Sc5SiSe4(1 0 0) surface (I4/m, no. 87), film thickness 4.3 Å
functional: GGA-PBEsol
work function Φ: 3.28 eV

Co2Al3 (I4/mmm), (001) surface, 14.1 Å film
functional: LDA
work function Φ: 3.40 eV

YPSe4, Si_P in a sheet, 1 in every 6 substituted
functional: HSE06
remark: doubtful
work function Φ: 6.65 eV

ZrTi3Se8 (R-3m), sheet, 1 layer
functional: r2SCAN+rVV10
work function Φ: 5.46 eV